| Compound | System | Theory | Remark | Result |
|---|---|---|---|---|
| Si-Si cleavage step of SiGeSn etching by aqueous HF (modeled with the Si(SiH<sub>3</sub>)(SnH<sub>3</sub>)(OH)-SiH<sub>3</sub> cluster) | extra explicit waters: 3, etchant: 1 M, mechanism: associative | ωB97M-V/SMD//B3LYP-D4 | this method missed its lab check | ΔG<sub>RC</sub> relative to isolated reactants (T = 25 °C) 24.0 kJ/mol; ΔG‡(TS1) relative to separated reactants (Si–F formation + 2 H transfers, 25 °C) 59.0 kJ/mol; Gibbs free energy of the intermediate (adduct) relative to the separated reactants at 25 °C 43.6 kJ/mol; ΔG of the product complex vs. separated reactants (25 °C) -83.2 kJ/mol |
| the aqueous cleavage of the Si-Cl bond of Si(OH)3-Cl by OH⁻ | 3 further explicit waters, etchant at 1 mol/L, direct path with no adduct | DLPNO-CCSD(T)/CBS//B3LYP-D4 plus ωB97M-V/SMD solvation | this method missed its lab check | ΔG<sub>RC</sub> relative to isolated reactants (T = 25 °C) -30.1 kJ/mol; Gibbs free energy of the transition state (Si–O formation, Si–Cl cleavage, 2 H transfers) relative to the separated reactants at 25 °C 10.8 kJ/mol; ΔG of the product complex vs. separated reactants (25 °C) -120.8 kJ/mol |
| aqueous-phase attack of the HF<sub>2</sub>⁻ ion that cleaves the Si–N bond of Si(NH<sub>2</sub>)<sub>2</sub>(OH)-N(SiH<sub>3</sub>)<sub>2</sub> (a cluster representing silicon nitride) | extra explicit waters: 3, etchant: 1 M, mechanism: associative | LC-ωPBE-D3(BJ)/SMD//B3LYP-D4 | this method missed its lab check | ΔG<sub>RC</sub> relative to isolated reactants (T = 25 °C) 15.4 kJ/mol; first transition-state free energy referenced to the reactants at infinite separation (silicon–fluorine bond formation, 25 °C) 38.5 kJ/mol; relative free energy ΔG of the adduct IM1 at 25 °C (separated reactants taken as zero) -13.7 kJ/mol; ΔG of the second intermediate vs. separated reactants (adduct, 25 °C) 29.3 kJ/mol; TS3 free energy referenced to the free reactants (H transfer, 25 °C) 45.3 kJ/mol; relative Gibbs energy of intermediate 3 (adduct, 25 °C, separated reactants = 0) 38.3 kJ/mol |
| the aqueous cleavage of the Ge-H bond of Ge(GeH3)(OH)2-H (a cluster model of germanium) by HF2⁻ | 3 further explicit waters, etchant at 1 mol/L, associative path | ωB97M-V/C-PCM//B3LYP-D4 | this method missed its lab check | ΔG<sub>RC</sub> relative to isolated reactants (T = 25 °C) 17.8 kJ/mol; first transition-state free energy referenced to the reactants at infinite separation (germanium–fluorine bond formation, 25 °C) 44.5 kJ/mol; Gibbs free energy of the intermediate (adduct) relative to the separated reactants at 25 °C 36.5 kJ/mol; G(TS2) − G(separated reactants) for the Ge–H bond-breaking and H-transfer step at 25 °C 110.8 kJ/mol; ΔG of the product complex vs. separated reactants (25 °C) -9.9 kJ/mol |
| the aqueous cleavage of the W-O bond of WO2(OH)-OWO2OH (a cluster model of WO3) by NH3 | 3 further explicit waters, etchant at 1 mol/L, a path on which the metal first binds the new group | r²SCAN-D4/SMD//B3LYP-D4 | this method missed its lab check; includes the metal's uptake of water; the metal may hold too few waters; forms with a further bridge, which can be much lower, were left out | ΔG<sub>RC</sub> relative to isolated reactants (T = 25 °C) -71.7 kJ/mol; activation free energy ΔG‡ from the isolated reactants to TS1 at 25 °C (H transfer with formation of the W-N bond) 5.3 kJ/mol; G(intermediate) − G(separated reactants) at 25 °C (bond intact, new non-aqua ligand on the metal) -56.5 kJ/mol; Gibbs free energy of TS2 (W–O bond cleavage) relative to the separated reactants at 25 °C -10.0 kJ/mol; ΔG of the product complex vs. separated reactants (25 °C) -37.8 kJ/mol |
| oxidation by aqueous HO<sub>2</sub>⁻ of the Si–H bond in silicon modeled as a Si(SiH<sub>3</sub>)(OH)<sub>2</sub>–H cluster | microsolvated by 3 additional H2O, c(etchant) = 1 mol/L, oxidation in multiple steps | r²SCAN-D4/SMD//B3LYP-D4 | this method missed its lab check | ΔG<sub>RC</sub> relative to isolated reactants (T = 25 °C) -24.2 kJ/mol; first transition-state free energy referenced to the reactants at infinite separation (silicon–oxygen bond formation, 25 °C) 8.6 kJ/mol; Gibbs free energy of the intermediate (adduct) relative to the separated reactants at 25 °C -14.0 kJ/mol; relative Gibbs energy of TS2 at 25 °C (forming H-O, breaking Si-H and O-O, transferring H, separated reactants = 0) -1.0 kJ/mol; ΔG of the product complex vs. separated reactants (25 °C) -465.1 kJ/mol |
| aqueous cleavage of the Sn-O bond of Sn(OH)3-OIn(OH)2(H2O) (a cluster model of an oxide of In, Ga, Zn or Sn, such as IGZO or ITO) by acid hydrolysis with H3O⁺ | 3 further explicit waters, etchant at 1 mol/L | ωB97M-V/C-PCM//B3LYP-D4 | this method missed its lab check; includes the metal's uptake of water; the metal may hold too few waters; forms with a further bridge, which can be much lower, were left out | ΔG<sub>RC</sub> relative to isolated reactants (T = 25 °C) -120.7 kJ/mol; ΔG of the product complex vs. separated reactants (25 °C) -64.4 kJ/mol |
| H<sub>2</sub>PO<sub>4</sub>⁻-assisted reaction Si(OSiH<sub>3</sub>)F<sub>2</sub>-OSiH<sub>3</sub> + H2O (aq, Si-O cleavage, SiO<sub>2</sub> cluster model) | extra explicit waters: 3, etchant: 1 M, mechanism: associative | ωB97M-V/SMD//B3LYP-D4 | this method missed its lab check | ΔG<sub>RC</sub> relative to isolated reactants (T = 25 °C) 22.4 kJ/mol; first transition-state free energy referenced to the reactants at infinite separation (silicon–oxygen bond formation, 25 °C) 40.9 kJ/mol; relative free energy ΔG of the adduct IM1 at 25 °C (separated reactants taken as zero) 24.2 kJ/mol; ΔG of the second intermediate vs. separated reactants (adduct, 25 °C) 15.0 kJ/mol; relative Gibbs energy of intermediate 3 (adduct, 25 °C, separated reactants = 0) 36.9 kJ/mol; fourth transition-state free energy with respect to infinitely separated reactants (silicon–oxygen bond cleavage, 25 °C) 40.6 kJ/mol |
| the aqueous cleavage of the Si-O bond of Si(OSiH3)2(CH3)-OSiH3 (a cluster model of a low-k organosilicate) by HF with H3O⁺ | 3 further explicit waters, etchant at 1 mol/L, its parts already together, direct path with no adduct | ωB97M-V/C-PCM//B3LYP-D4 | this method missed its lab check | ΔG<sub>RC</sub> relative to isolated reactants (T = 25 °C) 34.1 kJ/mol; Gibbs free energy of the transition state (Si–F formation, Si–O cleavage, 3 H transfers) relative to the separated reactants at 25 °C 94.8 kJ/mol; ΔG of the product complex vs. separated reactants (25 °C) 25.6 kJ/mol |
| oxidative attack of the HO<sub>2</sub>⁻ ion in water on the Si–Si bond of SiH<sub>2</sub>-Si at a (100)-type edge of the hydrogen-terminated Si10 cage model of silicon | microsolvated by 3 additional H2O, c(etchant) = 1 mol/L, oxidation in multiple steps | ωB97M-V/C-PCM//B3LYP-D4 | this method missed its lab check | ΔG<sub>RC</sub> relative to isolated reactants (T = 25 °C) 25.2 kJ/mol; first transition-state free energy referenced to the reactants at infinite separation (silicon–oxygen bond formation, 25 °C) 31.0 kJ/mol; Gibbs free energy of the intermediate (adduct) relative to the separated reactants at 25 °C 6.9 kJ/mol; free energy of the second transition state (formation of the Si-O bond with cleavage of the Si-Si and O-O bonds) with respect to the isolated reactants at 25 °C 39.0 kJ/mol; ΔG of the product complex vs. separated reactants (25 °C) -463.9 kJ/mol |
| Si-Si scission by H2O(l) (Si model cluster: SiH<sub>2</sub>F-SiH<sub>3</sub>) | extra explicit H2O: 3, medium: pure water, mechanism: associative | ωB97M-V/SMD//B3LYP-D4 | this method missed its lab check | ΔG<sub>RC</sub> relative to isolated reactants (T = 25 °C) 15.8 kJ/mol; relative free energy ΔG of the adduct IM1 at 25 °C (separated reactants taken as zero) 68.3 kJ/mol; G(INT2) − G(separated reactants) at 25 °C (bond broken, new group on the center) 79.8 kJ/mol; free energy at 25 °C of the third activated complex (3 hydrogen transfers) with the separated reactants taken as zero 80.7 kJ/mol; ΔG of the product complex vs. separated reactants (25 °C) -94.5 kJ/mol |
| aqueous cleavage of the Si-O bond of Si(OH)2-O in the ring Si(OH)2O(Si(OH)2O)2 (a cluster model of strained SiO2) by water | extra explicit H2O: 3, medium: pure water, mechanism: associative | ωB97M-V/C-PCM//B3LYP-D4 | this method missed its lab check | ΔG<sub>RC</sub> relative to isolated reactants (T = 25 °C) -5.0 kJ/mol; Gibbs free energy of the intermediate (adduct) relative to the separated reactants at 25 °C 83.6 kJ/mol; ΔG(TS2, Si–O cleavage + H transfer) vs. separated reactants at 25 °C 88.5 kJ/mol; ΔG of the product complex vs. separated reactants (25 °C) 8.3 kJ/mol |
| hydrolytic cleavage of the Ge–F bond of [GeF<sub>4</sub>–F]⁻ by aqueous acid (H<sub>3</sub>O⁺) | extra explicit waters: 3, etchant: 1 M, mechanism: associative | ωB97M-V/C-PCM//B3LYP-D4 | this method missed its lab check | ΔG<sub>RC</sub> relative to isolated reactants (T = 25 °C) 27.9 kJ/mol; Gibbs free energy of the intermediate (adduct) relative to the separated reactants at 25 °C 14.9 kJ/mol; G(TS2) − ΣG(isolated reactants) for Ge–F bond breaking with 2 H transfers at 25 °C 58.2 kJ/mol; ΔG of the product complex vs. separated reactants (25 °C) 21.3 kJ/mol |
| H<sub>3</sub>PO<sub>4</sub>-induced splitting of Si(NH<sub>2</sub>)<sub>3</sub>-NHCH<sub>3</sub> (SiCN model cluster) at its Si–N bond under aqueous conditions | extra explicit waters: 3, etchant: 1 M, mechanism: associative | r²SCAN-D4/SMD//B3LYP-D4 | this method missed its lab check | ΔG<sub>RC</sub> relative to isolated reactants (T = 25 °C) -38.6 kJ/mol; activation free energy ΔG‡ from the isolated reactants to TS1 at 25 °C (H transfer with formation of the Si-O bond) -13.9 kJ/mol; relative free energy ΔG of the adduct IM1 at 25 °C (separated reactants taken as zero) -100.0 kJ/mol; TS2 free energy referenced to the free reactants (H-transfer step, T = 25 °C) -79.2 kJ/mol; ΔG of the second intermediate vs. separated reactants (adduct, 25 °C) -83.9 kJ/mol; G(TS3, Si-O forming) − G(separated reactants) at 25 °C -60.8 kJ/mol |
| hydrolysis of the Si–N bond in the SiBN cluster model Si(OH)<sub>3</sub>-NHBH<sub>2</sub> by H2O in aqueous solution | extra explicit H2O: 3, medium: pure water, mechanism: associative | LC-ωPBE-D3(BJ)/SMD//B3LYP-D4 | this method missed its lab check | ΔG<sub>RC</sub> relative to isolated reactants (T = 25 °C) 16.0 kJ/mol; Gibbs free energy of the intermediate (adduct) relative to the separated reactants at 25 °C 95.5 kJ/mol; ΔG(TS2, Si–N cleavage + H transfer) vs. separated reactants at 25 °C 109.4 kJ/mol; ΔG of the product complex vs. separated reactants (25 °C) -25.9 kJ/mol |
| Si–Si scission of Si(SiH<sub>3</sub>)<sub>2</sub>(OH)-SiH<sub>3</sub> (a cluster representing silicon) by HF in combination with HCl in aqueous medium | microsolvated by 3 additional H2O, c(preassociated etchant) = 1 mol/L, associative path | ωB97M-V/SMD//B3LYP-D4 | this method missed its lab check | ΔG<sub>RC</sub> relative to isolated reactants (T = 25 °C) 15.2 kJ/mol; ΔG‡(TS1) relative to separated reactants (Si–F formation + 2 H transfers, 25 °C) 73.4 kJ/mol; Gibbs free energy of the intermediate (adduct) relative to the separated reactants at 25 °C 68.7 kJ/mol; second transition-state free energy at 25 °C for silicon–silicon bond cleavage with 2 hydrogen transfers, referenced to infinitely separated reactants 117.0 kJ/mol; ΔG of the product complex vs. separated reactants (25 °C) -91.5 kJ/mol |
| the aqueous cleavage of the B-F bond of [B(OH)3-F]⁻ by OH⁻ | 3 further explicit waters, etchant at 1 mol/L, dissociative path | ωB97M-V/SMD//B3LYP-D4 | this method missed its lab check; continuum solvation is poor at so high a charge | ΔG<sub>RC</sub> relative to isolated reactants (T = 25 °C) 34.6 kJ/mol; Gibbs energy of the first transition state relative to the separated reactants (B-F breaks, 25 °C) 50.6 kJ/mol; intermediate-state free energy ΔG measured from the separate reactants at 25 °C (bond ruptured, nothing bound in its place) 22.7 kJ/mol; G<sub>rel</sub> of the second TS (H transfer and B–O bond formation, 25 °C, zero at the isolated reactants) 58.6 kJ/mol; ΔG of the product complex vs. separated reactants (25 °C) 1.2 kJ/mol |
| the aqueous oxidation of the Si-H bond of Si(OSiH3)(SiH3)2-H (a cluster model of silicon's native oxide) by H2O2 | 3 further explicit waters, etchant at 1 mol/L, multistep oxidation | LC-ωPBE-D3(BJ)/SMD//B3LYP-D4 | this method missed its lab check | ΔG<sub>RC</sub> relative to isolated reactants (T = 25 °C) 31.7 kJ/mol; Gibbs free energy of the intermediate (adduct) relative to the separated reactants at 25 °C 78.7 kJ/mol; relative Gibbs energy of TS2 at 25 °C (forming H-O, breaking Si-H and O-O, transferring H, separated reactants = 0) 144.4 kJ/mol; ΔG of the product complex vs. separated reactants (25 °C) -418.6 kJ/mol |
| Si–O bond cleavage in Si(OSiH<sub>3</sub>)<sub>2</sub>F-OSiH<sub>3</sub> (SiO<sub>2</sub> cluster model) by OH⁻ and N(CH<sub>3</sub>)<sub>4</sub>⁺ in aqueous solution | microsolvated by 3 additional H2O, c(preassociated etchant) = 1 mol/L, associative path | r²SCAN-D4/SMD//B3LYP-D4 | this method missed its lab check | ΔG<sub>RC</sub> relative to isolated reactants (T = 25 °C) 26.3 kJ/mol; first transition-state free energy referenced to the reactants at infinite separation (silicon–oxygen bond formation, 25 °C) 39.3 kJ/mol; Gibbs free energy of the intermediate (adduct) relative to the separated reactants at 25 °C -27.2 kJ/mol; Gibbs free energy of TS2 (Si–O bond cleavage) relative to the separated reactants at 25 °C 13.2 kJ/mol; ΔG of the product complex vs. separated reactants (25 °C) -23.4 kJ/mol |
| the aqueous cleavage of the Ge-H bond of GeH(SiH3)(OH)-H (a cluster model of SiGe) by water | 3 further explicit waters, in pure water, direct path with no adduct | DLPNO-CCSD(T)/CBS//B3LYP-D4 plus ωB97M-V/SMD solvation | this method missed its lab check | ΔG<sub>RC</sub> relative to isolated reactants (T = 25 °C) 19.1 kJ/mol; ΔG<sub>TS</sub> relative to the free reactants at 25 °C (Ge–O formed, Ge–H broken, 3 H transferred) 181.5 kJ/mol; ΔG of the product complex vs. separated reactants (25 °C) 0.0 kJ/mol |
| the aqueous cleavage of the Si-H bond of Si(SiH3)(CH3)(OH)-H (a cluster model of silicon with carbon) by water | 3 further explicit waters, in pure water, associative path | ωB97M-V/SMD//B3LYP-D4 | this method missed its lab check | ΔG<sub>RC</sub> relative to isolated reactants (T = 25 °C) 14.1 kJ/mol; Gibbs free energy of the intermediate (adduct) relative to the separated reactants at 25 °C 113.0 kJ/mol; Gibbs energy ΔG of the second TS (silicon–hydrogen bond cleavage and 2 hydrogen transfers) relative to the separate reactants at 25 °C 120.1 kJ/mol; ΔG of the product complex vs. separated reactants (25 °C) -71.6 kJ/mol |
| wet-etch step in which HF in water breaks the Si-C bond of the SiC or SiCO model cluster Si(CH<sub>2</sub>SiH<sub>3</sub>)F<sub>2</sub>-CH<sub>2</sub>SiH<sub>3</sub> | extra explicit waters: 3, etchant: 1 M, mechanism: associative | ωB97M-V/SMD//B3LYP-D4 | this method missed its lab check | ΔG<sub>RC</sub> relative to isolated reactants (T = 25 °C) 32.9 kJ/mol; activation free energy ΔG‡ from the isolated reactants to TS1 at 25 °C (H transfer with formation of the Si-F bond) 41.3 kJ/mol; Gibbs free energy of the intermediate (adduct) relative to the separated reactants at 25 °C 39.8 kJ/mol; ΔG‡ of TS2 for Si–C cleavage with 2 H transfers at 25 °C, measured from the separated reactants 156.7 kJ/mol; ΔG of the product complex vs. separated reactants (25 °C) -46.2 kJ/mol |
| hydrolytic Si–N scission mediated by aqueous H<sub>3</sub>PO<sub>4</sub> in a Si(NHSiH<sub>3</sub>)(NH<sub>2</sub>)<sub>2</sub>-NH<sub>2</sub> cluster representing silicon nitride | extra explicit waters: 3, etchant: 1 M, mechanism: associative | r²SCAN-D4/SMD//B3LYP-D4 | this method missed its lab check | ΔG<sub>RC</sub> relative to isolated reactants (T = 25 °C) -19.9 kJ/mol; first transition-state free energy referenced to the reactants at infinite separation (silicon–oxygen bond formation, 25 °C) 5.7 kJ/mol; relative free energy ΔG of the adduct IM1 at 25 °C (separated reactants taken as zero) -26.9 kJ/mol; ΔG of the second intermediate vs. separated reactants (adduct, 25 °C) -71.4 kJ/mol; Gibbs energy ΔG of the Si–N bond-breaking transition state TS3 at 25 °C referenced to infinitely separated reactants -42.7 kJ/mol; ΔG of the product complex vs. separated reactants (25 °C) -85.7 kJ/mol |
| splitting of the silicon model compound SiH<sub>2</sub>(SiH<sub>3</sub>)-SiH<sub>3</sub> at the Si-Si bond by HF in water | no further explicit waters, etchant at 1 mol/L, direct path with no adduct | DLPNO-CCSD(T)/CBS//B3LYP-D4 plus ωB97M-V/SMD solvation | this method missed its lab check | ΔG<sub>RC</sub> relative to isolated reactants (T = 25 °C) 19.4 kJ/mol; Gibbs energy of the transition state relative to the separated reactants (Si-F forms, Si-Si breaks and H transfer, 25 °C) 202.4 kJ/mol; ΔG of the product complex vs. separated reactants (25 °C) -73.0 kJ/mol |